LiBaEuO3 (Cmcm) / r2SCAN / cell volume per atom 15.2 Å³ per atom
LiZrPdTl (F-43m) / HSE06 / computed minimum direct energy gap 1.45 eV / computed Eg^SOC 0.73 eV / computed minimum direct band gap with spin-orbit coupling 1.22 eV
double perovskite Eu2HoTaO6 / r²SCAN shifted to the HSE06 gap (remark: 4f levels left out) / computed absorption onset relative to the band gap 0.05 eV / direct absorption edge (α = 10 μm⁻¹) 2.28 eV / α_dir(589 nm) 0.00 per μm / ideal solar conversion efficiency of a 0.5 micron thick PV cell without phonon-assisted absorption 18.5 %
YbPtAs (P6_3/mmc) / r2SCAN / centre of gravity of the occupied As 4s states with respect to the Fermi energy -11.75 eV / 4p-projected electron count per As site in the occupied bands 3.7 / centre of gravity of the occupied As 4p states with respect to the Fermi energy -3.70 eV
ScNiRhAl (F-43m) / r2SCAN (remark: metallic, and in good metals electrons carry most of the heat) / B/G 5.14 / longitudinal sound velocity 5.43 km s⁻¹ / transverse speed of sound 2.13 km s⁻¹ / mean acoustic wave velocity 2.42 km s⁻¹ / characteristic Debye temperature Θ 297 K / amorphous limit of the lattice thermal conductivity 0.92 W/m·K
La2IrPt3Si4 (P-4m2) / r2SCAN / cell volume per atom 18.0 Å³ per atom
Ag2Cu2TiS4 (I-42m) / r2SCAN / elastic stiffness C11 102 GPa / elastic stiffness C12 40.5 GPa / elastic stiffness C13 50.2 GPa / elastic stiffness C33 92.1 GPa / elastic stiffness C44 15.9 GPa / elastic stiffness C66 33.5 GPa
RbMnAlTe3 (Cmcm) / r²SCAN+rVV10 / distance between the nearest aluminum and tellurium atoms 2.58 Å / distance between the nearest manganese and tellurium atoms 2.93 Å / distance between the nearest rubidium and tellurium atoms 3.66 Å
KGaH2 (Cmcm) / r2SCAN / distance between the nearest gallium and hydrogen atoms 1.64 Å / distance between the nearest potassium and hydrogen atoms 2.69 Å
Sr3GeO5 (I4/mcm) / r²SCAN shifted to the HSE06 gap / direct absorption edge (α = 1 μm⁻¹) 4.68 eV / computed absorption onset relative to the band gap 0.27 eV / direct absorption edge (α = 10 μm⁻¹) 6.51 eV / α_dir(589 nm) 0.00 per μm / ideal solar conversion efficiency of a 0.5 micron thick PV cell without phonon-assisted absorption 0.0 %
Pb2Cu(AsO4)2 (C2/m) / r²SCAN+U / net magnetization 0.00 μB/atom
BiIn2AlSe6 (C2/c) / r²SCAN+rVV10 / heat of formation -0.63 eV/atom
PtZnAl (Cmcm) / r2SCAN / heat of formation -0.69 eV/atom
CaLa3Al2 (Pmc2_1) / r2SCAN / crystal density 4.62 g/cm³
Pt2AgZn6 (C2/m) / r2SCAN / elastic stiffness C44 65.7 GPa / elastic stiffness C55 33.2 GPa / elastic stiffness C66 66.9 GPa / elastic stiffness C15 14.2 GPa / elastic stiffness C25 -3.8 GPa / elastic stiffness C35 -15.7 GPa
SrZnF4 (P21/c) / r2SCAN / distance between the nearest zinc and fluorine atoms 1.98 Å / distance between the nearest strontium and fluorine atoms 2.42 Å